Simulation summary

Task: estimate the r2SCAN+U result for the point defect v(Ni)× in PbNi37O38 [No. 148].
Answer: change of the net moment by a vacancy 2 μB

Q: What does r2SCAN give for the point defect v(N)× in Li2CaZr2N4 [No. 166]?
A: The change of the net moment by a vacancy is 0.00 μB.

Q: What does r2SCAN give for the point defect v(S)× in barium hafnium sulfide [No. 62]?
A: The change of the net moment by a vacancy is 0.00 μB.

Q: What does r2SCAN give for the point defect v(S)× in Cu2Th3S7 [No. 14]?
A: The change of the net moment by a vacancy is 0.00 μB.

Q: What does r2SCAN+rVV10 give for the point defect v(Ag)× in Ag4Mg14InSbTe20 [No. 82]?
A: The change of the net moment by a vacancy is 0.00 μB.

Q: What does r2SCAN give for the point defect v(O)× in LiSr2IrO6 [No. 87]?
A: The change of the net moment by a vacancy is 0.69 μB.

Task: estimate the r2SCAN+rVV10 result for the point defect v(Po)× in Na2Ba3HgPo2Te2 [No. 166].
Answer: change of the net moment by a vacancy 0.00 μB

Task: estimate the r2SCAN result for the point defect v(O)× in MgIrO4 [No. 14].
Answer: change of the net moment by a vacancy 0.93 μB

Task: estimate the r2SCAN+rVV10 result for the point defect v(Te)× in AgIn3As2Te2 [No. 115].
Answer: change of the net moment by a vacancy 0.00 μB

Task: estimate the r2SCAN result for a neutral S vacancy in Ca9Ge2S8 [Cm].
Answer: change of the net moment by a vacancy 0.00 μB

Q: What does r2SCAN give for the point defect v(In)× in Zr7RhIn2 [No. 123]?
A: The change of the net moment by a vacancy is 0.00 μB.

Task: estimate the r2SCAN result for the point defect v(Mo)× in Ti5MoSn3 [No. 193].
Answer: change of the net moment by a vacancy 0.00 μB

Q: What does r2SCAN+rVV10 give for a neutral Te vacancy in InGeTe [R-3m]?
A: The change of the net moment by a vacancy is 0.00 μB.

Q: What does r2SCAN give for the point defect v(O)× in NaLiAl2O4 [No. 10]?
A: The change of the net moment by a vacancy is 0.00 μB.

Task: estimate the r2SCAN result for the point defect v(La)× in LaPt2B [No. 180].
Answer: change of the net moment by a vacancy 0.00 μB

Task: estimate the r2SCAN+U result for the point defect v(O)× in W(AsO3)(AsO4) [No. 5].
Answer: change of the net moment by a vacancy 0.00 μB

Q: What does r2SCAN give for the point defect v(Cu)× in Nb2CuAl3 [No. 166]?
A: The change of the net moment by a vacancy is 0.00 μB.

Task: estimate the r2SCAN result for the point defect v(Si)× in Si19C20 [No. 157].
Answer: change of the net moment by a vacancy 0.00 μB

Task: estimate the r2SCAN+D4 result for the point defect v(Se)× in β-gallium selenide.
Answer: change of the net moment by a vacancy 0.00 μB

Q: What does r2SCAN+rVV10 give for the point defect v(Se)× in NaCa3AlAs2Se2 [No. 15]?
A: The change of the net moment by a vacancy is 0.00 μB.

Q: What does r2SCAN give for the point defect v(Zn)× in Ta4PtZn2 [No. 191]?
A: The change of the net moment by a vacancy is 0.00 μB.

Q: What does r2SCAN give for a neutral Cd vacancy in TlMg5Cd2InSe8 [P2/m]?
A: The change of the net moment by a vacancy is 0.00 μB.

Task: estimate the r2SCAN result for a neutral N vacancy in HfTi2AlN [Cmcm].
Answer: change of the net moment by a vacancy 0.00 μB

Task: estimate the r2SCAN result for the point defect v(O)× in chrysoberyl (beryllium aluminate).
Answer: change of the net moment by a vacancy 0.00 μB

Q: What does r2SCAN+U give for a neutral O vacancy in LiCrTiO4 [P4122]?
A: The change of the net moment by a vacancy is 0.00 μB.

Task: estimate the r2SCAN result for the point defect Va(N)× in CoMnV5N7 [No. 156].
Answer: change of the net moment by a vacancy 1.48 μB

Q: What does r2SCAN give for the point defect v(Y)× in Y4AgGe2Si3 [No. 166]?
A: The change of the net moment by a vacancy is 0.00 μB.

Q: What does r2SCAN give for a neutral O vacancy in MnTa3O6 [P6322]?
A: The change of the net moment by a vacancy is -1.15 μB.

Q: What does r2SCAN+rVV10 give for the point defect v(Br)× in cubic cesium silver antimony bromide?
A: The change of the net moment by a vacancy is 1 μB.

Task: estimate the r2SCAN result for the point defect v(Cu)× in K3Cu3W2S7 [No. 4].
Answer: change of the net moment by a vacancy 0.00 μB

Task: estimate the r2SCAN result for a neutral N vacancy in Zr3Re10N20 [Pnnm].
Answer: change of the net moment by a vacancy 0.00 μB

Q: What does r2SCAN give for the point defect v(O)× in Rb2Ta2WTeO12 [No. 12]?
A: The change of the net moment by a vacancy is 0.00 μB.